wurtzite GaN with Ca on 25% of the cation sites and Zr on 25% of the cation sites (stress-free, one quasi-random Ga24Ca12Zr12N48 cell, single domain) was studied in r2SCAN meta-GGA (remark: not checked against measurements), where its piezoelectric modulus e33 equals 2.05 C/m2, its piezoelectric modulus e31 equals -0.49 C/m2, its piezoelectric modulus e15 equals -0.24 C/m2 and its e31,f equals -1.93 C/m2.